Al₆Re in No. 63 (0.2 at% Al above stoichiometry) was studied in r2SCAN + dilute-defect thermodynamics (remark: this method missed its lab check on diffusion in compounds; a lower path may exist), where its effective activation energy for diffusion via Re interstitials along the b axis at 300 °C (formation + migration) equals 5.27 eV.